TASK predicts that an N vacancy plus H close to the interface between Si₃N₄ and a polar face of GaN (1.4 Å into the GaN from its (0001) gallium-face interface with Si₃N₄ (interface 1)) (remark: one site in one model; one charge is only metastable; the glass itself may hold the carrier; the passivant doesn't stay bonded at the defect; its depth differs with its charge; the same calculation in HSE06 missed its lab check) has a +4/+3 CTL relative to the GaN VBM of -0.28 eV and a +4/+2 CTL relative to the GaN VBM of -0.41 eV.
TASK gives a Ga vacancy near the SiO₂/GaN(11̄00) interface (6.3 Å inside the GaN layer from interface no. 1, 4-fold N coordination) (remark: one site in one model; one charge is only metastable; the defect moves or rebonds away from this site; a broken-symmetry spin state; the same calculation in HSE06 missed its lab check) a +2/+1 CTL relative to the GaN VBM of -0.51 eV.